Simulation summary

crystal, space group, method, ΔEf [eV/atom]
MgPb3O4, P-43m, HSE, -1.1
ZnRuLaB2, "I-4m2, #119", GGA-PBEsol, -0.1